Computed values

Q: What does rev-vdW-DF2 give for the cleavage of adsorbed HCHO to adsorbed HCO plus adsorbed H on Mo(110) precovered to 1.1 PhMe per nm² (slab area 1.75 × 10⁻¹⁴ cm² per cell) (remark: this method missed its lab check on clean surfaces' barriers; any barrier to entering the layer is left out)?
A: The apparent activation energy relative to the gas-phase reactant is -2.01 eV.

Q: What does r2SCAN+rVV10//rev-vdW-DF2 give for the reaction Rh(acac)(cod)* → Rh(cyclo[CH2CH2CHCHCH2CHCHCH])(acac)* + H* on Rh(111) precovered with 5.1 O per nm² (1.57 nm² cell, acac: acetylacetonate, cod: 1,5-cyclooctadiene) (remark: the same calculation in rev-vdW-DF2 missed its lab check on clean surfaces' barriers; any barrier to entering the layer is left out; the slab's lower magnetic state isn't used)?
A: The apparent activation energy relative to the gas-phase reactant is -1.85 eV.

Task: estimate the optB88-vdW//rev-vdW-DF2 result for Ir(CH₂CHCH₂)(CO)₃* → Ir(CH₂CCH₂)(CO)₃* + H* on Ir(211) precovered with 7.7 CO/nm² (slab area 1.82 × 10⁻¹⁴ cm² per cell) (remark: the same calculation in rev-vdW-DF2 missed its lab check on clean surfaces' barriers).
Answer: apparent activation energy relative to the gas-phase reactant -2.52 eV and coverage-induced shift of the transition-state energy from its clean-surface value, both relative to the gas phase 1.26 eV

Task: estimate the rev-vdW-DF2 result for the reaction CH3CH(CH3)OH* → CH3C(CH3)OH* + H* on Ru(0001) precovered with 1.3 dmpd per nm² (1.59 nm² cell, dmpd: 2,4-dimethylpentadienyl) (remark: this method missed its lab check on clean surfaces' barriers; any barrier to entering the layer is left out).
Answer: apparent activation energy relative to the gas-phase reactant 0.05 eV